First-principles data

1. RbAgI2 in I-4m2: LDA (remark: doubtful: it includes the strain energy of another functional's geometry) heat of formation -1.09 eV/atom
2. TaZr3Te8 in R-3m, 2D form, 1 layer: HSE06+D3(BJ) (remark: doubtful: it includes the strain energy of another functional's geometry) heat of formation -0.65 eV/atom
3. Al8Rh in I4/mmm: rev-vdW-DF2 (remark: doubtful: it includes the strain energy of another functional's geometry) heat of formation -0.21 eV/atom
4. SnAuSb in Pbca: PBEsol heat of formation -0.16 eV/atom